- I2 K4 O1 [I4/mmm]: PET-OMAD-S (machine-learned potential) V/N 34 Å3/atom
- Cu1 Ru4 Ti3 [Pmmm]: MACE-MPA-0 (machine-learned potential) V/N 14 Å3/atom